crystal  symmetry  case  theory  remark  result
trigonal Fe<sub>2</sub>Ni  No. 164  Co<sub>Ni</sub> defect, 1 out of 9  MACE-MPA-0 (machine-learned potential)  -  substitution energy -0.08 eV
YScInN3  P21/m  S substituting for N (next to 3 In, 1 Sc and 2 Y), 1 in 12  WC  -  calculated widest gap near the Fermi level 0.772 eV; calculated gap between filled and empty levels 0.000 eV
BaTiO3  Pm  neutral Ba vacancy, 30-atom cell  DFT-PBE  -  mean outward shift of the defect site's first shell of neighbours 0.043 Å; largest shift of a host atom 0.111 Å
trigonal Al<sub>3</sub>AsSb<sub>2</sub>  No. 156  -  DFT-PBE  -  calculated gap between filled and empty levels 0.163 eV
tetragonal RbAlF<sub>4</sub>  No. 127  -  rSCAN  doubtful: it includes the strain energy of another functional's geometry  energy of formation -3.64 eV/atom
cubic Ag<sub>3</sub>W  No. 225  -  DFT-PBEsol  doubtful: the cell and its end members may not have kept one structure  energy of mixing from W and Ag in the Im-3m structure 800.3 meV/atom
Zn₃CdSSeTe₂  Pmm2  -  DFT-PBE  -  bulk modulus 48 GPa
trigonal MgCdZnS<sub>3</sub>  No. 156  Te<sub>S</sub> defect (next to 3 Cd and 3 Zn), 1 out of 12  DFT-PBE  -  calculated gap between filled and empty levels 0.189 eV
Ti2TaNi3Ge3  Amm2  -  DFT-PBEsol  -  calculated band gap 0.00 eV
beta-TaNO  No. 14  (001) surface, t<sub>film</sub> = 10.3 Å  SCAN  -  electron affinity 5.10 eV
tetragonal Ge<sub>2</sub>SiN<sub>4</sub>  No. 122  v<sub>Si</sub>[0] defect, 28-atom supercell  vdW-DF-C09  -  net spin moment of the cell 4 μB; largest spin moment on one atom 0.616 μB
monoclinic HfZr<sub>2</sub>N<sub>3</sub>  No. 12  (010) surface, t<sub>film</sub> = 4.8 Å  DFT-PBEsol  -  density of states within about 0.2 eV of the Fermi level 0.627 states/eV per atom
rhombohedral Li<sub>3</sub>Al<sub>2</sub>  No. 166  Zn<sub>Al</sub> defect, 25% Zn substitution  DFT-PBEsol  -  density of states within about 0.4 eV of the Fermi level 0.243 states/eV per atom
VSe<sub>2</sub>  -  Nb<sub>V</sub> defect in a sheet, +1.5% in-plane biaxial strain, 14.3% Nb doping  DFT-PBEsol  not the ground state  density of states within about 0.4 eV of the Fermi level 0.593 states/eV per atom; spin polarisation near the Fermi level -1.53 %
tetragonal Li<sub>4</sub>NF  No. 88  (001) surface, t<sub>film</sub> = 7.4 Å  LAK  doubtful: it includes the strain energy of another functional's geometry  surface energy 0.83 J/m2
Zr2SiGe  Pmn21  (010) surface, 14.0 Å film  DFT-PBEsol  -  surface energy 2.29 J/m2